Calculated properties

| Compound | System | Theory | Remark | Result |
|---|---|---|---|---|
| dissociation of SiHI2* into SiHI* and I* on the Si-terminated HfSi(210) surface (lattice parameters b < c < a) | - | harmonic transition-state theory on optB88-vdW//rev-vdW-DF2 | the same calculation in rev-vdW-DF2 missed its lab check on barriers; an adsorbate has partly split | log10 of the forward rate constant in s⁻¹ (200 °C) 11.0; log10 of the forward rate constant in s⁻¹ (300 °C) 11.2; log10 of the forward rate constant in s⁻¹ (400 °C) 11.4 |
| the reaction AlCpCl2* → AlCl2* + (Cp)* on Al/Ru-terminated RuAl(110) | - | harmonic transition-state theory on r2SCAN+rVV10//rev-vdW-DF2 | the same calculation in rev-vdW-DF2 missed its lab check on barriers; an adsorbate's ring lies on the surface, and has nearly left its metal; the slab's lower magnetic state isn't used | log10 of the forward rate constant in s⁻¹ (200 °C) 8.4; log10 of the forward rate constant in s⁻¹ (300 °C) 9.3; log10 of the forward rate constant in s⁻¹ (400 °C) 10.0 |
| formation of 2 H* from surface-bound H2 on the (111) facet of Rh with CHC already adsorbed at an areal density of 4.0 nm⁻² | 1.01 nm² cell | harmonic transition-state theory on rev-vdW-DF2 | this method missed its lab check on clean surfaces' barriers; the surface itself rearranges; an adsorbed state may be short-lived | log10 of the forward rate constant in s⁻¹ (200 °C) 13.0; log10 of the forward rate constant in s⁻¹ (300 °C) 13.1; log10 of the forward rate constant in s⁻¹ (400 °C) 13.1 |
| SiI3OCH3* ⟶ SiI2OCH3* + I* on the Si-terminated ZrSi2(021) surface (c < a < b) | - | harmonic transition-state theory on rev-vdW-DF2 | this method missed its lab check on barriers | log10 of the forward rate constant in s⁻¹ (200 °C) 12.8; log10 of the forward rate constant in s⁻¹ (300 °C) 12.8; log10 of the forward rate constant in s⁻¹ (400 °C) 12.8; log10 of the backward rate constant in s⁻¹ (300 °C, per site at unit coverages) -4.4; log10 of the reaction probability per collision from the gas (300 °C) 0.0 |
| BHI2* → BHI* + I* on Mo(110) | - | harmonic transition-state theory on rev-vdW-DF2 | this method missed its lab check on barriers; no saddle, as the path falls straight to the products; further bonds break past the saddle | log10 of the forward rate constant in s⁻¹ (200 °C) 12.1; log10 of the forward rate constant in s⁻¹ (300 °C) 12.2; log10 of the forward rate constant in s⁻¹ (400 °C) 12.3; log10 of the backward rate constant in s⁻¹ (300 °C, per site at unit coverages) -16.4; log10 of the reaction probability per collision from the gas (300 °C) 0.0 |
| the reaction CH3C(CH2)CH3* → CH3C(CH)CH3* + H* on Si-terminated Mo5Si3(110) | - | harmonic transition-state theory on rev-vdW-DF2 | this method missed its lab check on barriers | log10 of the forward rate constant in s⁻¹ (200 °C) 6.0; log10 of the forward rate constant in s⁻¹ (300 °C) 7.2; log10 of the forward rate constant in s⁻¹ (400 °C) 8.1; log10 of the backward rate constant in s⁻¹ (300 °C, per site at unit coverages) 8.0; log10 of the reaction probability per collision from the gas (300 °C) -0.1 |
| CH3OH(ads) → CH3(ads) + OH(ads) on EtCp-precovered Ir(211) (1.6 (EtCp) per nm²) | 1.82 nm² cell | harmonic transition-state theory on r2SCAN+rVV10//rev-vdW-DF2 | the same calculation in rev-vdW-DF2 missed its lab check on clean surfaces' barriers | log10 of the forward rate constant in s⁻¹ (200 °C) -2.4; log10 of the forward rate constant in s⁻¹ (300 °C) 0.3; log10 of the forward rate constant in s⁻¹ (400 °C) 2.1; log10 of the backward rate constant in s⁻¹ (300 °C, per site at unit coverages) -12.1; log10 of the reaction probability per collision from the gas (300 °C, if the layer doesn't block it) -8.2 |
| BH2OC(CH3)(CHC(CH3)(O))(a) → BHOC(CH3)(CHC(CH3)(O))(a) + H(a) on cobalt(0001) | - | harmonic transition-state theory on rev-vdW-DF2 | this method missed its lab check on barriers; a lower, chelated state may have been missed | log10 of the forward rate constant in s⁻¹ (200 °C) 12.3; log10 of the forward rate constant in s⁻¹ (300 °C) 12.6; log10 of the forward rate constant in s⁻¹ (400 °C) 12.8 |
| dissociation of surface-bound SiCl3OCH(CH2N(CH3)2)(CH3) into surface-bound 1-dimethylamino-2-propoxide (dmap) and SiCl3 on Ni/Si-terminated NiSi(010) (axes b < a < c) | dmap: 1-dimethylamino-2-propoxide | harmonic transition-state theory on optB88-vdW//rev-vdW-DF2 | the same calculation in rev-vdW-DF2 missed its lab check on barriers; the surface itself rearranges; it probably has a faster way to split; only an estimate, as no saddle converged | log10 of the forward rate constant in s⁻¹ (200 °C) 2.1; log10 of the forward rate constant in s⁻¹ (300 °C) 3.8; log10 of the forward rate constant in s⁻¹ (400 °C) 5.1; log10 of the backward rate constant in s⁻¹ (300 °C, per site at unit coverages) -4.2; log10 of the reaction probability per collision from the gas (300 °C) -2.8 |
| the reaction CH3CCH* → CH3CC* + H* on Al/Cu-terminated θ-CuAl2(101) | - | harmonic transition-state theory on optB88-vdW//rev-vdW-DF2 | the same calculation in rev-vdW-DF2 missed its lab check on barriers | log10 of the forward rate constant in s⁻¹ (200 °C) -3.6; log10 of the forward rate constant in s⁻¹ (300 °C) -0.6; log10 of the forward rate constant in s⁻¹ (400 °C) 1.5; log10 of the backward rate constant in s⁻¹ (300 °C, per site at unit coverages) 4.8; log10 of the reaction probability per collision from the gas (300 °C) -1.3 |
| SiH4* → SiH3* + H*, Co/Si-terminated CoSi(100), 3.2 Me-amd nm⁻² precoverage | 1.56 nm² cell, Me-amd: N,N'-dimethylacetamidinate | harmonic transition-state theory on optB88-vdW//rev-vdW-DF2 | the same calculation in rev-vdW-DF2 missed its lab check on clean surfaces' barriers; it may split as it lands; the layer has a lower arrangement that the search missed | log10 of the forward rate constant in s⁻¹ (200 °C) 9.9; log10 of the forward rate constant in s⁻¹ (300 °C) 10.5; log10 of the forward rate constant in s⁻¹ (400 °C) 10.9 |
| SiCl4* → SiCl3* + Cl* on I-precovered, Si-terminated TaSi2(10-12) (6.5 I/nm²) | 1.53 nm² cell | harmonic transition-state theory on RPBE//rev-vdW-DF2 | the surface itself rearranges; an adsorbed state may be short-lived; the barrier may be too high, as the path starts above the reactants' lowest state; the layer rearranges into a higher form than its reference, and a lower one may exist; the search may have missed a lower arrangement of the layer; DFT didn't follow the whole path; may be too fast, as any rise to the separated fragments isn't counted; the reactant is unbound in this method, so this means little | log10 of the forward rate constant in s⁻¹ (200 °C) -30.8; log10 of the forward rate constant in s⁻¹ (300 °C) -23.3; log10 of the forward rate constant in s⁻¹ (400 °C) -18.1 |
| the reaction SiH2Cl2* → SiH2Cl* + Cl* on Si-terminated Mo3Si(110) precovered with 7.4 Br per nm² | 1.35 nm² cell | harmonic transition-state theory on r2SCAN+rVV10//rev-vdW-DF2 | the same calculation in rev-vdW-DF2 missed its lab check on clean surfaces' barriers | log10 of the forward rate constant in s⁻¹ (200 °C) -13.7; log10 of the forward rate constant in s⁻¹ (300 °C) -9.4; log10 of the forward rate constant in s⁻¹ (400 °C) -6.4; log10 of the backward rate constant in s⁻¹ (300 °C, per site at unit coverages) 3.2; log10 of the reaction probability per collision from the gas (300 °C, if the layer doesn't block it) -22.7 |
| CH4* → CH3* + H* on Al/Rh-terminated RhAl(110) with 7.9 CH3/nm² preadsorbed | 1.01 nm² cell | harmonic transition-state theory on rev-vdW-DF2 | this method missed its lab check on clean surfaces' barriers | log10 of the forward rate constant in s⁻¹ (200 °C) -9.8; log10 of the forward rate constant in s⁻¹ (300 °C) -6.4; log10 of the forward rate constant in s⁻¹ (400 °C) -4.1; log10 of the backward rate constant in s⁻¹ (300 °C, per site at unit coverages) 9.4; log10 of the reaction probability per collision from the gas (300 °C, if the layer doesn't block it) -18.0 |
| reaction Zr(CH2)* → Zr* + CH2* on Al-terminated D023-ZrAl3(110) | - | harmonic transition-state theory on optB88-vdW//rev-vdW-DF2 | the same calculation in rev-vdW-DF2 missed its lab check on barriers | log10 of the forward rate constant in s⁻¹ (200 °C) 4.0; log10 of the forward rate constant in s⁻¹ (300 °C) 5.5; log10 of the forward rate constant in s⁻¹ (400 °C) 6.6; log10 of the backward rate constant in s⁻¹ (300 °C, per site at unit coverages) 5.5 |
| the reaction HfF2* + H* → HfF* + HF* on Hf/N-terminated HfN(100) | - | harmonic transition-state theory on optB88-vdW//rev-vdW-DF2 | the same calculation in rev-vdW-DF2 missed its lab check on barriers; freeing the products takes more than this barrier; the path's real top is probably higher; only an estimate, as no saddle converged; a reactant or product has no intact minimum | log10 of the forward rate constant in s⁻¹ (200 °C, per site at unit coverages) -21.5; log10 of the forward rate constant in s⁻¹ (300 °C, per site at unit coverages) -15.5; log10 of the forward rate constant in s⁻¹ (400 °C, per site at unit coverages) -11.2 |
| reaction Ni(EtCp)2* → Ni(cyclo[C(CHCH3)CHCHCHCH])(EtCp)* + H* on Al/Ni-terminated NiAl(110) precovered with 2.4 (EtCp) per nm² | 1.64 nm² cell | harmonic transition-state theory on rev-vdW-DF2 | this method missed its lab check on clean surfaces' barriers; the barrier may be too high, as the path starts above the reactants' lowest state; the layer rearranges into a higher form than its reference, and a lower one may exist; the search may have missed a lower arrangement of the layer; may be too fast, as any rise to the separated fragments isn't counted | log10 of the forward rate constant in s⁻¹ (200 °C) -3.2; log10 of the forward rate constant in s⁻¹ (300 °C) -0.5; log10 of the forward rate constant in s⁻¹ (400 °C) 1.4; log10 of the reaction probability per collision from the gas (300 °C, if the layer doesn't block it) -12.2 |
| elementary step NH3* → NH2* + H* on CO-covered Ru(0001) with 9.8 preadsorbed CO per nm² | 1.02 nm² cell | harmonic transition-state theory on RPBE//rev-vdW-DF2 | - | log10 of the forward rate constant in s⁻¹ (200 °C) -3.8; log10 of the forward rate constant in s⁻¹ (300 °C) -0.8; log10 of the forward rate constant in s⁻¹ (400 °C) 1.3; log10 of the backward rate constant in s⁻¹ (300 °C, per site at unit coverages) 3.1 |
| the reaction PF2* → PF* + F* on Co/Si-terminated CoSi2(110) | - | harmonic transition-state theory on r2SCAN+rVV10//rev-vdW-DF2 | the same calculation in rev-vdW-DF2 missed its lab check on barriers | log10 of the forward rate constant in s⁻¹ (200 °C) 5.8; log10 of the forward rate constant in s⁻¹ (300 °C) 7.1; log10 of the forward rate constant in s⁻¹ (400 °C) 8.1; log10 of the backward rate constant in s⁻¹ (300 °C, per site at unit coverages) 1.4 |
| reaction Ta(NH3)(Cp)* → Ta(NH2)(Cp)* + H* on N-terminated ε-TaN(10-11) | - | harmonic transition-state theory on RPBE//rev-vdW-DF2 | the barrier may be far too high, as the path may not begin at the reactant's lowest pose | log10 of the forward rate constant in s⁻¹ (200 °C) 11.4; log10 of the forward rate constant in s⁻¹ (300 °C) 11.9; log10 of the forward rate constant in s⁻¹ (400 °C) 12.3; log10 of the backward rate constant in s⁻¹ (300 °C, per site at unit coverages) -4.1 |
| reaction Sc(acac)3* → Sc(CH3C(O)CHC(CH2)O)(acac)2* + H* on Al/Sc-terminated Al3Sc(111) precovered with 3.4 C2H5 per nm² | 2.03 nm² cell, acac: acetylacetonate | harmonic transition-state theory on r2SCAN+rVV10//rev-vdW-DF2 | the same calculation in rev-vdW-DF2 missed its lab check on clean surfaces' barriers; the layer rearranges into a higher form than its reference, and a lower one may exist; may be too fast, as any rise to the separated fragments isn't counted | log10 of the forward rate constant in s⁻¹ (200 °C) 3.5; log10 of the forward rate constant in s⁻¹ (300 °C) 5.3; log10 of the forward rate constant in s⁻¹ (400 °C) 6.6 |
| reaction Al(EtCp)Cl2* → Al(EtCp)Cl* + Cl* on Al/Ir-terminated IrAl(110) | - | harmonic transition-state theory on r2SCAN+rVV10//rev-vdW-DF2 | the same calculation in rev-vdW-DF2 missed its lab check on barriers; an adsorbate's ring lies on the surface, and has nearly left its metal | log10 of the forward rate constant in s⁻¹ (200 °C) 8.2; log10 of the forward rate constant in s⁻¹ (300 °C) 9.0; log10 of the forward rate constant in s⁻¹ (400 °C) 9.6; log10 of the backward rate constant in s⁻¹ (300 °C, per site at unit coverages) 8.7 |
| reaction Rh(CH2CHCH2)(CO)2* + H* → Rh(CO)2* + CH3CHCH2* on Si-terminated MnP-type RhSi(011) (axes b < a < c) precovered with 12.6 H per nm² | 1.58 nm² cell | harmonic transition-state theory on optB88-vdW//rev-vdW-DF2 | the same calculation in rev-vdW-DF2 missed its lab check on clean surfaces' barriers; the layer rearranges into a higher form than its reference, and a lower one may exist; the barrier may be too low, as DFT didn't follow the whole path; DFT didn't follow the whole path; may be too fast, as any rise to the separated fragments isn't counted | log10 of the forward rate constant in s⁻¹ (200 °C, per site at unit coverages) 2.5; log10 of the forward rate constant in s⁻¹ (300 °C, per site at unit coverages) 4.4; log10 of the forward rate constant in s⁻¹ (400 °C, per site at unit coverages) 5.8 |
| SiH2I–I bond-breaking step SiH2I2* → SiH2I* + I* on Si-terminated t-MoSi2(112) with 2.4 (CH3)3CN nm⁻² preadsorbed | 1.65 nm² cell | harmonic transition-state theory on r2SCAN+rVV10//rev-vdW-DF2 | the same calculation in rev-vdW-DF2 missed its lab check on clean surfaces' barriers | log10 of the forward rate constant in s⁻¹ (200 °C) 7.9; log10 of the forward rate constant in s⁻¹ (300 °C) 8.6; log10 of the forward rate constant in s⁻¹ (400 °C) 9.2; log10 of the backward rate constant in s⁻¹ (300 °C, per site at unit coverages) -1.7 |